Computed values

YCu₄Co₃O₁₂ [#204]; r2SCAN+U; distance to the next valence band of its spin 0.00 eV
B2 ScSb; r²SCAN; plasma frequency 4.14 eV; rms Fermi velocity 4.70 ×10⁵ m/s; resistivity times mean free path 15.2 ×10⁻¹⁶ Ω m²
Rb₂GeBr₄ [#139]; r2SCAN+rVV10 shifted to the HSE06 gap; refractive index at long wavelengths 2.20; electronic permittivity 4.86; refractive index at 589 nm 2.26; birefringence at long wavelengths 0.386; birefringence at 589 nm 0.376; onset of direct absorption at 1 per μm 1.55 eV
Ca₅Au₂ [#15]; r²SCAN; plasma frequency 2.94 eV; rms Fermi velocity 3.71 ×10⁵ m/s; resistivity times mean free path 22.5 ×10⁻¹⁶ Ω m²; lowest plasma frequency 2.81 eV; highest plasma frequency 3.12 eV; resistivity times mean free path along best axis 20.1 ×10⁻¹⁶ Ω m²
AgNiTe [#129]; r²SCAN; states at the Fermi level per eV per atom of its element (Ag 4d) 0.077; states at the Fermi level per eV per atom of its element (Ni 3d) 0.83; states at the Fermi level per eV per atom of its element (Te 5s) 0.024; states at the Fermi level per eV per atom of its element (Te 5p) 0.51
KIrS₂ [#166]; r2SCAN + spin-orbit coupling; valence spin splitting 0.00 meV; valence spin splitting coefficient α 0.00 eV Å; conduction spin splitting 0.00 meV; conduction spin splitting coefficient α 0.00 eV Å
Ba₈Sr₂Zn [#71]; r²SCAN; volume 59 Å³ per atom
Hf₄PdGa₃ [#25]; r²SCAN; electrons per atom (filled shells, Hf 5d) 2.9; band centre from the Fermi level (filled shells, Hf 5d) -2.01 eV; electrons per atom (filled shells, Pd 4d) 9.1; band centre from the Fermi level (filled shells, Pd 4d) -4.25 eV; electrons per atom (filled shells, Ga 4s) 1.0; band centre from the Fermi level (filled shells, Ga 4s) -6.95 eV
Sc₂Ru₃Ir [#194]; r²SCAN; electrons per atom (filled shells, Sc 3d) 1.8; band centre from the Fermi level (filled shells, Sc 3d) -2.26 eV; electrons per atom (filled shells, Ru 4d) 7.3; band centre from the Fermi level (filled shells, Ru 4d) -2.96 eV; electrons per atom (filled shells, Ir 5d) 7.9; band centre from the Fermi level (filled shells, Ir 5d) -3.28 eV
NaCrSnS₄ [#6], 119Sn Mössbauer spectrum; r²SCAN; isomer shift against CaSnO3 or SnO2 (Sn) 1.15 mm/s; quadrupole splitting (Sn) -0.08 mm/s; field gradient Vzz (Sn) 0.93 ×10²¹ V/m²; field gradient's asymmetry (Sn) 0.22
Rb2HgF6 [Fm-3m]; r2SCAN shifted to the HSE06 gap; refractive index at long wavelengths 1.73; electronic permittivity 2.99; refractive index at 589 nm 1.85; onset of direct absorption at 1 per μm 2.52 eV; calculated onset above band gap 0.10 eV; onset of direct absorption at 10 per μm 2.72 eV
Cu₃Au₂Zn₆ [#44]; r²SCAN; absorption of a small sphere in water (400 to 700 nm) 18 μm²/μm³; absorption of a small sphere in water (700 to 1350 nm) 3.0 μm²/μm³